## YAu4Bi in F-43m
DFT-r2SCAN results
mean Bader basin volume V<sub>Bader</sub> of Y: 16.0 Å³
mean Bader basin volume V<sub>Bader</sub> of Au: 21.1 Å³
mean Bader basin volume V<sub>Bader</sub> of Bi: 26.7 Å³

## C<sub>10</sub>H<sub>14</sub>ClN<sub>3</sub>O<sub>2</sub> in Cc
r2SCAN+rVV10 results
mean Bader basin volume V<sub>Bader</sub> of C: 9.7 Å³
mean Bader basin volume V<sub>Bader</sub> of H: 4.5 Å³
mean Bader basin volume V<sub>Bader</sub> of O: 19.3 Å³
mean Bader basin volume V<sub>Bader</sub> of N: 13.4 Å³
mean Bader basin volume V<sub>Bader</sub> of Cl: 33.8 Å³